Calculated properties

Ir₂CuAl₄ intermetallic [R3̄m, No. 166] was studied in PBEsol, where its ΔH_f equals -0.68 eV per atom.
magnesium platinum gallium germanide (Mg₃PtGa₃Ge₂) [P6̄2m, No. 189] was studied in r2SCAN, where its unit-cell parameter a equals 6.753 Å, its c-axis lattice parameter equals 4.011 Å, its crystal density equals 6.524 g/cm^3 and its mean NN distance equals 2.631 Å.
Within OFR2, InGaAl2N3Sb [Pm] is found to have a DOS near E_F (about ±0.2 eV) of 0.187 states/eV per atom.
Within PBEsol+DMFT, niobium rhodium germanide (NbRhGe) [F4̄3m, No. 216] (ε_[110] = +0.5%, uniaxial) is found to have a highest long-lived on-site d-electron moment in the paramagnetic (PM) phase of 0.000 Bohr magnetons and a largest instantaneous d-shell moment m_inst of 1.709 Bohr magnetons.
Within LDA, V₂CPb [P6₃/mmc, No. 194] is found to have a DOS near E_F (about ±0.2 eV) of 0.627 states/eV per atom.
Li3Cu [Fm-3m] was studied in r2SCAN+D3(BJ)-ATM, where its V/N equals 14.6 Å³ per atom.
Within PBEsol, HfCuGa intermetallic [P6̄m2, No. 187] is found to have a C33 of 191.2 GPa, a C44 of 103.8 GPa, a ħω_p (directional average) of 2.912 eV, a basal-plane Drude plasma energy ħω_p of 3.227 eV, a Drude plasma energy ħω_p along the c axis of 2.148 eV and an orientationally averaged ρλ figure of merit of 29.87 10⁻¹⁶ Ω m².
Within PET-OMAD-S (machine-learned potential), CuAlTe2 [R3m] (remark: without LO-TO splitting) is found to have a highest-frequency Γ mode without LO–TO splitting of 366 cm⁻¹.